Simulation summary

* ordered Sc$_{0.5}$Al$_{0.5}$N (space group Pmc2$_1$): r2SCAN meta-GGA valence band edge slope dE_v/dT at 300 K with fixed lattice parameters 0.16 meV/K, shift of the valence band top due to zero-point vibrations in a fixed cell 140 meV, valence band edge shift at 300 K (fixed lattice) 168 meV
* RbNa$_2$SmI$_6$ (space group R3): r2SCAN meta-GGA valence band edge slope dE_v/dT at 300 K with fixed lattice parameters 1.07 meV/K, shift of the valence band top due to zero-point vibrations in a fixed cell 143 meV, valence band edge shift at 300 K (fixed lattice) 406 meV
* tialite (Al$_2$TiO$_5$): r2SCAN meta-GGA slope of the CB edge energy vs. temperature at T = 300 K in a fixed cell -0.15 meV/K, conduction band edge shift due to zero-point motion in a fixed cell -343 meV, electron–phonon renormalisation of the conduction band minimum at 300 K with fixed lattice parameters -356 meV
* Cu2CdGeSe3S (space group Cm): r2SCAN meta-GGA valence band edge slope dE_v/dT at 300 K with fixed lattice parameters -0.04 meV/K, shift of the valence band top due to zero-point vibrations in a fixed cell 8 meV, valence band edge shift at 300 K (fixed lattice) -7 meV
* HfGeTe$_4$ (space group Cmc2$_1$): r2SCAN meta-GGA slope of the CB edge energy vs. temperature at T = 300 K in a fixed cell -0.13 meV/K, conduction band edge shift due to zero-point motion in a fixed cell -15 meV, electron–phonon renormalisation of the conduction band minimum at 300 K with fixed lattice parameters -44 meV
* alpha-YSF (space group P4/nmm): r2SCAN meta-GGA valence band edge slope dE_v/dT at 300 K with fixed lattice parameters 0.28 meV/K, shift of the valence band top due to zero-point vibrations in a fixed cell 109 meV, valence band edge shift at 300 K (fixed lattice) 155 meV
* Cu$_2$Ga$_2$Te$_3$Se (space group C2): r2SCAN meta-GGA valence band edge slope dE_v/dT at 300 K with fixed lattice parameters -0.03 meV/K, shift of the valence band top due to zero-point vibrations in a fixed cell 4 meV, valence band edge shift at 300 K (fixed lattice) -4 meV
* CdSiP$_2$ (space group I$\bar{4}$2d): r2SCAN meta-GGA valence band edge slope dE_v/dT at 300 K with fixed lattice parameters 0.10 meV/K, shift of the valence band top due to zero-point vibrations in a fixed cell 29 meV, valence band edge shift at 300 K (fixed lattice) 46 meV
* IrAsP (space group P2$_1$/c): r2SCAN meta-GGA slope of the CB edge energy vs. temperature at T = 300 K in a fixed cell -0.21 meV/K, conduction band edge shift due to zero-point motion in a fixed cell -38 meV, electron–phonon renormalisation of the conduction band minimum at 300 K with fixed lattice parameters -79 meV
* MgZnSe2 (space group Pmc21): r2SCAN meta-GGA slope of the CB edge energy vs. temperature at T = 300 K in a fixed cell -0.26 meV/K, conduction band edge shift due to zero-point motion in a fixed cell -39 meV, electron–phonon renormalisation of the conduction band minimum at 300 K with fixed lattice parameters -99 meV
* Mg3MoN4 (space group Pmn21): r2SCAN meta-GGA valence band edge slope dE_v/dT at 300 K with fixed lattice parameters 0.31 meV/K, shift of the valence band top due to zero-point vibrations in a fixed cell 186 meV, valence band edge shift at 300 K (fixed lattice) 238 meV
* triclinic NaP2S6Y (space group P-1): r2SCAN meta-GGA slope of the CB edge energy vs. temperature at T = 300 K in a fixed cell -0.46 meV/K, conduction band edge shift due to zero-point motion in a fixed cell -121 meV, electron–phonon renormalisation of the conduction band minimum at 300 K with fixed lattice parameters -208 meV
* ordered Mg$_{0.25}$Zn$_{0.75}$O (space group Pmn2$_1$): r2SCAN meta-GGA valence band edge slope dE_v/dT at 300 K with fixed lattice parameters 0.23 meV/K, shift of the valence band top due to zero-point vibrations in a fixed cell 185 meV, valence band edge shift at 300 K (fixed lattice) 222 meV
* BiSiTe$_3$ (space group P$\bar{3}$1m): r2SCAN meta-GGA slope of the CB edge energy vs. temperature at T = 300 K in a fixed cell -0.34 meV/K, conduction band edge shift due to zero-point motion in a fixed cell -30 meV, electron–phonon renormalisation of the conduction band minimum at 300 K with fixed lattice parameters -113 meV
* CuBeGaSe$_3$ (space group Cm): r2SCAN meta-GGA valence band edge slope dE_v/dT at 300 K with fixed lattice parameters 0.05 meV/K, shift of the valence band top due to zero-point vibrations in a fixed cell 25 meV, valence band edge shift at 300 K (fixed lattice) 32 meV
* rocksalt CdS (space group Fm$\bar{3}$m): r2SCAN meta-GGA slope of the CB edge energy vs. temperature at T = 300 K in a fixed cell 0.55 meV/K, conduction band edge shift due to zero-point motion in a fixed cell 26 meV, electron–phonon renormalisation of the conduction band minimum at 300 K with fixed lattice parameters 156 meV
* CaMg$_2$As$_2$ (space group P$\bar{3}$m1): r2SCAN meta-GGA slope of the CB edge energy vs. temperature at T = 300 K in a fixed cell -0.15 meV/K, conduction band edge shift due to zero-point motion in a fixed cell -40 meV, electron–phonon renormalisation of the conduction band minimum at 300 K with fixed lattice parameters -68 meV
* ordered Cd$_{0.125}$Zn$_{0.875}$Se (space group F$\bar{4}$3m): r2SCAN meta-GGA slope of the CB edge energy vs. temperature at T = 300 K in a fixed cell -0.14 meV/K, conduction band edge shift due to zero-point motion in a fixed cell -25 meV, electron–phonon renormalisation of the conduction band minimum at 300 K with fixed lattice parameters -57 meV
* ordered Mg$_{0.5}$Cd$_{0.5}$Se (space group P3m1): r2SCAN meta-GGA slope of the CB edge energy vs. temperature at T = 300 K in a fixed cell -0.25 meV/K, conduction band edge shift due to zero-point motion in a fixed cell -32 meV, electron–phonon renormalisation of the conduction band minimum at 300 K with fixed lattice parameters -92 meV
* monoclinic I6Na2Ti (space group P21/c): r2SCAN meta-GGA valence band edge slope dE_v/dT at 300 K with fixed lattice parameters 0.45 meV/K, shift of the valence band top due to zero-point vibrations in a fixed cell 70 meV, valence band edge shift at 300 K (fixed lattice) 172 meV
* ordered Hf$_{0.5}$Zr$_{0.5}$O$_2$ (space group P$\bar{4}$m2): r2SCAN meta-GGA slope of the CB edge energy vs. temperature at T = 300 K in a fixed cell -0.05 meV/K, conduction band edge shift due to zero-point motion in a fixed cell -181 meV, electron–phonon renormalisation of the conduction band minimum at 300 K with fixed lattice parameters -179 meV
* monoclinic InSe (space group C2/m): r2SCAN meta-GGA valence band edge slope dE_v/dT at 300 K with fixed lattice parameters 0.18 meV/K, shift of the valence band top due to zero-point vibrations in a fixed cell 22 meV, valence band edge shift at 300 K (fixed lattice) 63 meV
* MgHgSi$_2$P$_4$ (space group I$\bar{4}$): r2SCAN meta-GGA valence band edge slope dE_v/dT at 300 K with fixed lattice parameters 0.20 meV/K, shift of the valence band top due to zero-point vibrations in a fixed cell 47 meV, valence band edge shift at 300 K (fixed lattice) 84 meV
* MgZn7Se8 (space group F-43m): r2SCAN meta-GGA valence band edge slope dE_v/dT at 300 K with fixed lattice parameters 0.18 meV/K, shift of the valence band top due to zero-point vibrations in a fixed cell 42 meV, valence band edge shift at 300 K (fixed lattice) 80 meV
* half-Heusler TiRhSb (space group F$\bar{4}$3m): r2SCAN meta-GGA valence band edge slope dE_v/dT at 300 K with fixed lattice parameters 0.11 meV/K, shift of the valence band top due to zero-point vibrations in a fixed cell 22 meV, valence band edge shift at 300 K (fixed lattice) 43 meV
* CdCN$_2$ (space group R$\bar{3}$m): r2SCAN meta-GGA valence band edge slope dE_v/dT at 300 K with fixed lattice parameters 0.33 meV/K, shift of the valence band top due to zero-point vibrations in a fixed cell 157 meV, valence band edge shift at 300 K (fixed lattice) 216 meV
* Hf3SnO8 (space group P2): r2SCAN meta-GGA valence band edge slope dE_v/dT at 300 K with fixed lattice parameters 0.53 meV/K, shift of the valence band top due to zero-point vibrations in a fixed cell 313 meV, valence band edge shift at 300 K (fixed lattice) 408 meV
* Tm$_2$MgSe$_4$ (space group Fd$\bar{3}$m): r2SCAN meta-GGA slope of the CB edge energy vs. temperature at T = 300 K in a fixed cell -0.01 meV/K, conduction band edge shift due to zero-point motion in a fixed cell -35 meV, electron–phonon renormalisation of the conduction band minimum at 300 K with fixed lattice parameters -30 meV
* CaSc$_2$Se$_4$ (space group P2/m): r2SCAN meta-GGA slope of the CB edge energy vs. temperature at T = 300 K in a fixed cell -0.08 meV/K, conduction band edge shift due to zero-point motion in a fixed cell -43 meV, electron–phonon renormalisation of the conduction band minimum at 300 K with fixed lattice parameters -54 meV
* Hg$_3$BeS$_4$ (space group I$\bar{4}$2m): r2SCAN meta-GGA slope of the CB edge energy vs. temperature at T = 300 K in a fixed cell 0.20 meV/K, conduction band edge shift due to zero-point motion in a fixed cell -22 meV, electron–phonon renormalisation of the conduction band minimum at 300 K with fixed lattice parameters 43 meV
* CdI2-type HfS$_2$: r2SCAN meta-GGA slope of the CB edge energy vs. temperature at T = 300 K in a fixed cell -0.12 meV/K, conduction band edge shift due to zero-point motion in a fixed cell -51 meV, electron–phonon renormalisation of the conduction band minimum at 300 K with fixed lattice parameters -68 meV
* GeO (space group Pca21): r2SCAN meta-GGA valence band edge slope dE_v/dT at 300 K with fixed lattice parameters 0.13 meV/K, shift of the valence band top due to zero-point vibrations in a fixed cell 94 meV, valence band edge shift at 300 K (fixed lattice) 119 meV